Simulation summary

InIrRhZr [I-4m2], neutral rhodium-site vacancy, 32 atoms/cell / r²SCAN+D3(BJ)-ATM+SOC / density of states within about 0.4 eV of the Fermi energy 0.353 states/eV per atom
θ-tantalum(III) nitride / r²SCAN-L / density of states within about 0.4 eV of the Fermi energy 0.043 states/eV per atom
ReS4Zr [C2/m] / rVV10 / density of states within about 0.4 eV of the Fermi energy 0.450 states/eV per atom / VRH shear modulus G 20.92 GPa / E_VRH 54.20 GPa / Voigt-Reuss-Hill Poisson ratio ν_VRH 0.295
Ti2Pt2Cu2InAl [P-4m2], Hf substituting for Ti (14-fold site), 1 in 8 / r2SCAN meta-GGA / density of states within about 0.4 eV of the Fermi energy 0.397 states/eV per atom
As2Sc7Te2 [Imm2], neutral interstitial tellurium, 33 atoms/cell / HSE06 hybrid DFT (remark: doubtful: the average over energy may be far from the value at the Fermi level itself, and can even change the other way) / density of states within about 0.4 eV of the Fermi energy 0.504 states/eV per atom
MgAu5Bi [P4/mmm] / r²SCAN+SOC / density of states within about 0.4 eV of the Fermi energy 0.338 states/eV per atom
Au4Pd2Ti [C2/m], molybdenum-on-titanium substitution, 1 in every 4 substituted / HSE06 hybrid DFT / density of states within about 0.4 eV of the Fermi energy 0.331 states/eV per atom
Mn2PtTi [P4/mmm], neutral platinum-site vacancy, 32 atoms/cell / DFT (PBEsol) / density of states within about 0.4 eV of the Fermi energy 1.220 states/eV per atom / total magnetization of the cell 0.000 μ_B / largest on-site spin moment 2.746 μ_B
In2RuY6 [P-62m] / optB88-vdW / density of states within about 0.4 eV of the Fermi energy 1.258 states/eV per atom
Al2CuZr [C2/m] / BEEF-vdW / density of states within about 0.4 eV of the Fermi energy 0.331 states/eV per atom
AuCu [Pm-3m], cadmium-on-gold substitution, 1 in every 16 substituted / DFT (PBEsol) / density of states within about 0.4 eV of the Fermi energy 0.283 states/eV per atom
AgCa2Zn5 [P21/m], neutral zinc-site vacancy (8-fold site), 32 atoms/cell / r2SCAN meta-GGA / density of states within about 0.4 eV of the Fermi energy 0.455 states/eV per atom
ordered Hf0.5Ti0.5Ir2Zn [P4/mmm] / OFR2 (remark: doubtful: the average over energy may be far from the value at the Fermi level itself, and can even change the other way) / density of states within about 0.4 eV of the Fermi energy 0.212 states/eV per atom
AuPt2Zn7 [P3m1] / r2SCAN meta-GGA / density of states within about 0.4 eV of the Fermi energy 0.288 states/eV per atom
Hf2Se8TaTi [C2/m], tellurium-on-selenium substitution (next to 1 Hf and 2 Ta), 1 in every 24 substituted / HISS / density of states within about 0.4 eV of the Fermi energy 0.260 states/eV per atom
PdSc2Zr [P4/mmm], neutral scandium antisite on the zirconium site, 32 atoms/cell / DFT (PBEsol) / density of states within about 0.4 eV of the Fermi energy 1.081 states/eV per atom